Computed values

DFT (LDA) predicts that SrRu₂GaAs [I4mm, no. 107] has a density of states within about 0.4 eV of the Fermi level of 0.510 states/eV per atom.
PET-OMAD-S (machine-learned potential) predicts that W₄SiC₂P [P6̄m2, no. 187] has a formation energy of 0.0 eV/atom.
DFT-PBEsol predicts that TlK₄CuO₂S [P4/mmm, no. 123] has a shear modulus (Hill average) of 11.26 GPa, a Young's modulus (Hill average) of 29.92 GPa, an elastic constant C11 of 49.78 GPa, an elastic constant C12 of 6.50 GPa and an elastic constant C13 of 21.53 GPa.
PET-MAD-S 1.6 (machine-learned potential) gives Ga5Sb3Te3 [Pmm2] a formation energy of -0.3 eV/atom.